First-principles data

crystal & space group & functional & heat of formation [eV atom⁻¹] \\
\hline
Cd$_2$ZnS$_2$Se & P3m1 & MACE-MPA-0 (machine-learned potential) & -0.64 \\